(1-ethyl-1,4-cyclohexadiene)(ethylbenzene)ruthenium adsorbed on α-cristobalite SiO2(101) with 4.9 Si-H per nm² (1.63 nm² cell, gas at 10 Pa) was studied in transition-state theory on HSE06-D3(BJ)//r2SCAN+rVV10 (remark: not checked against measurements), where its log10 of the equilibrium fractional coverage by the intact molecule, ignoring reactions (250 °C) equals -6.7.
Trimethylindium adsorbed on a full inhibitor layer of butanethiol (bound by BuSH + OH* → C4H9S* + H2O; 3.3 per nm²) on amorphous HfO2 surface with an OH density of 6.7 nm⁻² (10 Pa gas pressure, 1.19 nm² cell) was studied in transition-state theory on rev-vdW-DF2//r2SCAN+rVV10 (remark: not checked against measurements; one patch of a glass that a learned potential made; with estimated vibrations), where its log10 of the equilibrium fractional coverage by the intact molecule, ignoring reactions (250 °C) equals -7.4.
MoO2Cl2 adsorbed on a full inhibitor layer of p-toluidine (bound by toluidine → C7H8N* + ½ H2; 5.6 per nm²), less one molecule per cell, on clean TiN(100) (10 Pa gas pressure, 1.78 nm² cell) was studied in transition-state theory on rev-vdW-DF2//r2SCAN+rVV10 (remark: not checked against measurements; it binds more strongly between the inhibitors; with estimated vibrations), where its log10 of the equilibrium fractional coverage by the intact molecule, ignoring reactions (400 °C) equals -9.7.
HfCl4 adsorbed on a full inhibitor layer of acetone (bound by acetone → C3H5O* + ½ H2; 4.7 per nm²), less one molecule per cell, on clean tungsten (110) surface (10 Pa gas pressure, 1.48 nm² cell) was studied in transition-state theory on optB88-vdW//r2SCAN+rVV10 (remark: not checked against measurements; with estimated vibrations), where its log10 of the equilibrium fractional coverage by the intact molecule, ignoring reactions (250 °C) equals -6.0.
Bis(acetylacetonato)dicarbonylruthenium adsorbed on a full inhibitor layer of butanethiol (bound by BuSH → C4H9S* + ½ H2; 5.7 per nm²), less one molecule per cell, on clean ruthenium (0001) surface (10 Pa gas pressure, 1.57 nm² cell) was studied in transition-state theory on optB88-vdW//r2SCAN+rVV10 (remark: not checked against measurements; with estimated vibrations), where its log10 of the equilibrium fractional coverage by the intact molecule, ignoring reactions (250 °C) equals -5.5.
Bis(acetylacetonato)dioxomolybdenum adsorbed on bare Cu(111) (1.48 nm² cell, gas at 10 Pa) was studied in transition-state theory on r2SCAN+rVV10, where its log10 of the equilibrium fractional coverage by the intact molecule, ignoring reactions (250 °C) equals 0.0.